Nb11W (space group Immm), (001) surface, 9.8 Å film / HSE06 hybrid DFT / electron work function 3.53 eV
Ni₂CoSr (space group R3̄m), (112̄0) facet, 8.0 Å thick film / mBEEF / electron work function 3.39 eV
TaAlN2 (space group P3m1), (11-20) surface, 7.8 Å film / r2SCAN meta-GGA / electron work function 3.39 eV
In₂Ti₃Se₆ (space group C2/m), (010) facet, 5.3 Å thick film / GAM / electron work function 4.40 eV